Simulation summary

* LaI₂Br [No. 63]: r²SCAN+rVV10 calculated direct gap Eg^dir 2.77 eV
* rhombohedral Sb₂Te₃: HSE06 calculated direct gap Eg^dir 0.43 eV
* ScCuAsBr [P-3m1]: HSE06 calculated direct gap Eg^dir 2.02 eV
* ordered Cs₀.₅K₀.₅Br [No. 225]: r²SCAN+rVV10 calculated direct gap Eg^dir 5.04 eV
* Be₃Li₂K₂F₁₀ [No. 18]: HSE06 calculated direct gap Eg^dir 8.67 eV
* VBiSr₂O₆ [No. 36]: r²SCAN calculated direct gap Eg^dir 3.36 eV
* GaSeBr [No. 58]: HSE06+D3 calculated direct gap Eg^dir 3.22 eV, density 4.74 g cm⁻³, energy relative to competing phases 9 meV atom⁻¹ [measured: GaSeBr (phase not stated): density 3.96 g/cm³]
* AgLaO₂ [No. 166]: HSE06 calculated direct gap Eg^dir 3.99 eV
* Zn₂S₂O₄ [No. 4]: HSE06 calculated direct gap Eg^dir 4.91 eV
* InSCl [No. 59]: r²SCAN+rVV10 calculated direct gap Eg^dir 2.12 eV
* Rb2NaAs [Cmcm]: HSE06 calculated direct gap Eg^dir 0.68 eV, density 2.91 g cm⁻³, energy relative to competing phases 18 meV atom⁻¹
* SrHF [P42/mmc]: HSE06 calculated direct gap Eg^dir 3.92 eV
* BaAg2Se2 [Pnma]: r²SCAN+rVV10 calculated direct gap Eg^dir 0.68 eV
* DyHS [No. 187]: HSE06 (remark: 4f levels left out) calculated direct gap Eg^dir 3.08 eV
* NbLiTeO₆ [No. 143]: vdW-DF-cx calculated direct gap Eg^dir 2.34 eV
* VCs₃O₄ [No. 44]: HSE06 calculated direct gap Eg^dir 5.23 eV
* LiGaTeCl2 [Pmn21]: HSE06 calculated direct gap Eg^dir 3.42 eV
* CuCa₂PS [No. 194]: HSE06 calculated direct gap Eg^dir 2.16 eV
* ZrLi₂K₂Te₄ [No. 12]: HSE06 calculated direct gap Eg^dir 0.90 eV
* PdCs₂Cl₂F₃ [No. 123]: HSE06 calculated direct gap Eg^dir 1.52 eV
* Ba3PbCl8 [Pm-3m]: HSE06 calculated direct gap Eg^dir 5.66 eV
* In₂ScLiCl₆ [No. 225]: HSE06 calculated direct gap Eg^dir 4.31 eV
* InMg₂KCl₆ [No. 11]: HSE06+D3 calculated direct gap Eg^dir 4.46 eV, density 2.97 g cm⁻³, energy relative to competing phases 21 meV atom⁻¹
* CuGeSiP3 [Cc]: HSE06 calculated direct gap Eg^dir 1.26 eV